{"compound": "Fe3 In1", "space_group": "P6_3/mmc", "method": "MS-PBEl", "electronic DOS in a window of about ±0.2 eV centered on the Fermi energy [states/eV per atom]": 0.576, "spin polarization near the Fermi level [%]": -16.31, "largest local magnetic moment (spin contribution) [μ_B]": 2.562}
{"compound": "La1 Mg4 Sr3", "space_group": "P4/mmm", "method": "rMS-RPBEl", "electronic DOS in a window of about ±0.2 eV centered on the Fermi energy [states/eV per atom]": 0.964}
{"compound": "Y2C electride", "system": "+1.12% [11-20]/[0001] shear strain", "method": "LDA", "electronic DOS in a window of about ±0.2 eV centered on the Fermi energy [states/eV per atom]": 0.963, "mean Fermi velocity ⟨vF⟩ [10⁵ m/s]": 2.186}
{"compound": "Ni1 Sn1", "space_group": "C2/m", "method": "AM05", "electronic DOS in a window of about ±0.2 eV centered on the Fermi energy [states/eV per atom]": 0.355}